{"formula": "CaZn", "sg": "Pm-3m", "xc": "DFT-r2SCAN", "magnetization M [μ_B/atom]": 0.00}
{"formula": "Al2MgPt2", "sg": "P-3m1", "xc": "DFT-r2SCAN", "magnetization M [μ_B/atom]": 0.00}
{"formula": "C2CaLi3", "sg": "P-1", "xc": "DFT-r2SCAN", "magnetization M [μ_B/atom]": 0.00}
{"formula": "IKO3", "sg": "P-421c", "xc": "DFT-r2SCAN", "magnetization M [μ_B/atom]": 0.00}
{"formula": "C3Nb4S", "sg": "R-3m", "xc": "DFT-r2SCAN", "magnetization M [μ_B/atom]": 0.00}
{"formula": "H2N2Ti3", "sg": "R-3m", "xc": "DFT-r2SCAN", "magnetization M [μ_B/atom]": 0.00}
{"formula": "Ge23Si4", "sg": "Fd-3m", "xc": "r2SCAN+rVV10", "magnetization M [μ_B/atom]": 0.00}
{"formula": "F5HfRb", "sg": "Cmce", "xc": "DFT-r2SCAN", "magnetization M [μ_B/atom]": 0.00}
{"formula": "NTi2", "sg": "P-3m1", "xc": "DFT-r2SCAN", "remark": "the magnetic order is undecided", "magnetization M [μ_B/atom]": 0.15}
{"formula": "BiLi3Se3", "sg": "R3c", "xc": "r2SCAN+rVV10", "magnetization M [μ_B/atom]": 0.00}
{"formula": "BaNa2OS4U", "sg": "Immm", "xc": "DFT-r2SCAN", "magnetization M [μ_B/atom]": 0.00}
{"formula": "Mg2O9Ta2Zn2", "sg": "P3c1", "xc": "r2SCAN+rVV10", "magnetization M [μ_B/atom]": 0.00}
{"formula": "Nb5Pt3", "sg": "Pmn21", "xc": "DFT-r2SCAN", "magnetization M [μ_B/atom]": 0.00}
{"formula": "ordered Cs0.5K0.5TaS3", "sg": "R3m", "xc": "DFT-r2SCAN", "magnetization M [μ_B/atom]": 0.00}
{"formula": "HKO", "sg": "P21/c", "xc": "DFT-r2SCAN", "magnetization M [μ_B/atom]": 0.00}
{"formula": "As2PdRbTa", "sg": "P3m1", "xc": "r2SCAN+rVV10", "magnetization M [μ_B/atom]": 0.00}